Calculated properties

compound; space group; system; theory; remark; result
MnMg2SrN4; Pmn2_1; (010) surface, Mg2N2 termination above N; r2SCAN; -; average surface stress (fxx + fyy)/2 (positive in tension) 1.4 N/m
HfZrO4; Pc; Sr on Hf's site next to Y on Hf's site, an ordered alloy; HSE06; -; "binding energy for Sr_Hf⁰ + Y_Hf⁻ -> (Sr_Hf–Y_Hf)⁻ (positive means attraction) 0.18 eV; binding energy for Sr_Hf²⁻ + Y_Hf⁻ -> (Sr_Hf–Y_Hf)³⁻ (positive means attraction) -0.36 eV"
yttrium oxyorthogermanate (Y2GeO5); C2/c; (10-1) surface, O termination above O and Y; r2SCAN; -; γ_surf 1.04 J/m2
ordered CuInSe0.5S1.5; C2; excess electron self-trapped as a small polaron; r2SCAN; no self-trapped carrier was found; polaron binding energy 0.00 eV
IGZO (InGaZnO4); P2/m; Li_Zn-Vac_Zn complex, ordered mixed crystal; r2SCAN; -; "energy of the lowest-lying structure found with net charge -3 and pair distance 4.61 Å, referenced to the closest pair -0.16 eV; energy of the lowest-lying structure found with net charge -3 and pair distance 4.68 Å, referenced to the closest pair -0.11 eV"
BaSrCuO3; C2/m; (100) surface, ending in BaSrO2 over Cu2O2, from the bulk band edges; r2SCAN; -; ionisation energy 2.31 eV
CuTi5Sb3; P6_3/mcm; (10-11) surface, half a layer of Ti2Cu termination above Sb; r2SCAN; -; workfunction 3.79 eV
TiPr2O5; Pnma; (110) surface, 2 O (out of 3 O) termination above O (out of 3 O) and Ti; r2SCAN; 4f levels left out; average surface stress (fxx + fyy)/2 (positive in tension) 1.3 N/m
Ti3O3N2; Cmcm; neutral O vacancy, site 8f at 0 0.04 0.12, O-rich; r2SCAN; -; defect formation enthalpy ΔHf 5.00 eV
sodium orthogermanate (Na4GeO4); P-1; Yb_Na center, Wyckoff position 2i (0.26, 0.24, 0.01); r2SCAN with HSE06 band edges; further charges may be stable; "number of singly occupied orbitals in the +2 charge state 1; number of singly occupied orbitals in the +1 charge state 0.00"
Sr2(O2)F2; C2/m; (11-1) surface, ending in F over O, from the bulk band edges; r2SCAN; -; ionisation energy 4.72 eV
In4Mg4Sr3; Immm; (001) surface, Sr termination above SrIn2; r2SCAN; -; workfunction 2.21 eV